Calculated properties

BeAlGe2AsTe (space group P3m1), interstitial H by r²SCAN+rVV10, against HSE06's band edges => donor level below the CBM 0.83 eV, acceptor charge transition level referenced to the VBM 0.63 eV, distance of the deepest charge transition level from the closer band edge 0.63 eV, ΔE_form(H_i, q = +1) at the VBM 0.81 eV
IrPO4 (space group Cmcm), interstitial hydrogen by r²SCAN+rVV10, against HSE06's band edges => donor level below the CBM 1.02 eV, distance of the deepest charge transition level from the closer band edge 1.02 eV, ΔE_form(H_i, q = +1) at the VBM 0.02 eV
InGa3O6 (indium gallium oxide) (space group Cm), interstitial hydrogen by a hydrogen-like model (on r²SCAN's band mass) (remark: a hydrogen-like estimate) => donor level below the CBM 0.03 eV, distance of the deepest charge transition level from the closer band edge 0.03 eV
Ba2WO5 (barium tungsten oxide) (space group Pnma), interstitial hydrogen by r²SCAN, against HSE06's band edges => donor level below the CBM 0.64 eV, distance of the deepest charge transition level from the closer band edge 0.64 eV, ΔE_form(H_i, q = +1, EF = E_VBM) for a H2 gas reservoir -2.16 eV
Ba3CoC3N3 (space group P63/m), interstitial hydrogen by r²SCAN, against HSE06's band edges => donor level below the CBM 0.49 eV, distance of the deepest charge transition level from the closer band edge 0.49 eV, acceptor charge transition level referenced to the VBM 0.69 eV, ΔE_form(H_i, q = +1) at the VBM -0.08 eV
La4Al2O9 (lanthanum aluminum oxide) (space group P21/c), interstitial potassium by r²SCAN, against HSE06's band edges => donor level below the CBM 0.88 eV, distance of the deepest charge transition level from the closer band edge 0.88 eV
GaAl2Sb3 (space group Imm2), interstitial H by r²SCAN+rVV10, against HSE06's band edges => donor level below the CBM 1.00 eV, acceptor charge transition level referenced to the VBM 0.45 eV, distance of the deepest charge transition level from the closer band edge 0.45 eV, ΔE_form(H_i, q = +1) at the VBM 1.42 eV
Be2Si2SbAs3 (space group P1), interstitial hydrogen by r²SCAN, against HSE06's band edges => donor level below the CBM 0.81 eV, distance of the deepest charge transition level from the closer band edge 0.62 eV, acceptor charge transition level referenced to the VBM 0.62 eV, ΔE_form(H_i, q = +1) at the VBM 1.34 eV